Computed values

compound  symmetry  functional  temperature coefficient of resistivity at room temperature [% per K]  ρ(77 K) [micro-ohm cm]  resistivity of a 8 nm nanowire along the most favorable of the three axes at room temperature [micro-ohm cm]  current-weighted electron mean free path at room temperature [nm]  transport relaxation time τtr (Drude model, 300 K) [fs]  electron thermal conductivity ke at room temperature (WF law) [W m-1 K-1]
YNi2Cu3  P6/mmm, #191  DFT (r2SCAN)  0.36  1.5  24  19  30  77